DFT results

r²SCAN+rVV10//rev-vdW-DF2 run on cyclo[C(CHC)CHCHCHCH]* + * → cyclo[C(CHC)CCHCHCH]* + H* over Ir(111) (remark: not checked against measurements) finished: reaction energy at infinite separation of the adsorbed species = 0.48 eV
r²SCAN+rVV10//rev-vdW-DF2 run on the reaction PF2* → PF* + F* on Si-terminated tetragonal MoSi2(112) (remark: not checked against measurements) finished: reaction energy at infinite separation of the adsorbed species = -1.60 eV
RPBE//r²SCAN+rVV10 run on OH-covered a-SiO2 with 4.1 OH nm⁻², reaction O-H* + O-Hf(OMe)3* → (O)2Hf(OMe)2* + MeOH (later ligand exchange; following O-H* + Hf(OMe)4 → O-Hf(OMe)3* + MeOH; the grafted Hf is bonded to one O and two OH of the surface), 1.45 nm² cell (remark: not checked against measurements; one patch of a glass that a learned potential made) finished: net reaction energy to the desorbed, separated products = 0.29 eV, reaction energy to the adsorbed products, before desorption = 0.13 eV, E_des of the gaseous product = 0.16 eV
r²SCAN+rVV10 run on clean Si(001)-(2×1), reaction SnH4(g) → SnH3* + H* (dissociative adsorption) at neighbouring atoms of two dimers in one row (bare Ge and bare Ge), 2.36 nm² cell (remark: not checked against measurements; a state with two lone dangling bonds may have a lower, spin-polarized form) finished: energy of the product relative to the separated reactants = -1.90 eV
optB88-vdW//r²SCAN+rVV10 run on amorphous HfO2 film surface with an areal OH density of 6.7/nm², reaction O-H* + SiMe2(NMe2)2 → O-SiMe2(NMe2)* + HNMe2 (SiMe2(NMe2)2 = bis(dimethylamino)dimethylsilane), 1.19 nm² cell (remark: not checked against measurements; one patch of a glass that a learned potential made) finished: reaction energy before product desorption, relative to the separated reactants = -1.49 eV
r²SCAN+rVV10 run on bare TiSi2(001) in the C54 phase, reaction hexyne → C6H9* + H* (by C-H scission; hexyne = 3-hexyne), 1.57 nm² cell (remark: not checked against measurements; the slab has a lower form) finished: reaction energy before product desorption, relative to the separated reactants = -2.68 eV
r²SCAN+rVV10//rev-vdW-DF2 run on the reaction AlCl* → Al* + Cl* on Mo(110) (remark: this method puts whole depositions too far uphill) finished: reaction energy at infinite separation of the adsorbed species = -0.35 eV
r²SCAN+rVV10//rev-vdW-DF2 run on fragmentation of adsorbed Al(C2H5)3 into Al(C2H5)2 and C2H5 adspecies on Al-terminated RuAl(100) (remark: this method puts whole depositions too far uphill) finished: reaction energy at infinite separation of the adsorbed species = 0.48 eV
r²SCAN+rVV10 run on Ru(0001) bearing 4.0 terrace Br per nm², etch step *RuBr + *Br → RuBr2(g) (the Ru is an adatom, and takes Br from the terrace), 1.01 nm² cell (remark: not checked against measurements) finished: reaction energy to the adsorbed products, before desorption = 0.07 eV, energy of reaction forming the adsorbed product, lowest-energy structure found = -0.06 eV
RPBE//rev-vdW-DF2 run on dissociation of adsorbed SiH2F into adsorbed SiHF and adsorbed H on the Ru/Si-terminated (110) surface of CsCl-type RuSi (remark: not checked against measurements) finished: reaction energy at infinite separation of the adsorbed species = 0.28 eV
ωB97M-V//r²SCAN+rVV10 run on H-covered Si(001)-2×1, strained by +3.0% in its plane, reaction H* + H* → H2(g) (recombinative desorption; both atoms leave one Si atom) with both atoms from the first of two neighbouring top atoms that aren't dimerised (SiH-H and SiH-H), 2.51 nm² cell (remark: not checked against measurements) finished: net reaction energy to the desorbed, separated products = 1.97 eV, reaction energy to the adsorbed products, before desorption = 2.04 eV
rev-vdW-DF2 run on COH* → CO* + H* on Ni/Si-terminated NiSi(111) (remark: not checked against measurements) finished: reaction energy at infinite separation of the adsorbed species = -0.89 eV
rev-vdW-DF2//r²SCAN+rVV10 run on bare copper(111), reaction CoCp2 → C10H9Co* + H* (by C-H scission; CoCp2 = bis(cyclopentadienyl)cobalt), 0.88 nm² cell (remark: not checked against measurements) finished: reaction energy with the products still adsorbed and the surface annealed, referenced to the separated reactants = -0.85 eV
r²SCAN+rVV10//rev-vdW-DF2 run on the reaction Al(CH3CH(CH2)CH3)* → Al* + CH3CH(CH2)CH3* on Al/Ir-terminated IrAl(110) (remark: this method puts whole depositions too far uphill) finished: reaction energy at infinite separation of the adsorbed species = 0.76 eV
ωB97M-V//r²SCAN+rVV10 run on hydroxylated monoclinic ZrO2(-111), with 4.5 bridging OH per nm², reaction O-H* + HfCl4 → O-HfCl3* + HCl at a full inhibitor layer of ethanol (bound by EtOH + OH* → C2H5O* + H2O; 4.5 per nm²), less one molecule per cell,, 1.33 nm² cell (remark: not checked against measurements) finished: E(separated products) − E(separated reactants) = -1.96 eV
rev-vdW-DF2 run on Rh(CH2CHCH2)(CO)2(a) → Rh(CH2CHCH2)(CO)(a) + CO(a), RhAl(110), Al/Rh termination (remark: this method puts whole depositions too far uphill) finished: reaction energy at infinite separation of the adsorbed species = -0.41 eV